Simulation summary

monoclinic hafnium dioxide, gold interstitial, net spin 0 μB at charge +1 and 1 μB at charge 0 | r²SCAN (remark: one charge is never the lowest (negative U); this method missed its lab check) | (1+/0) defect level above the top of the valence band: 3.19 eV | (1+/0) defect level below the bottom of the conduction band: 1.39 eV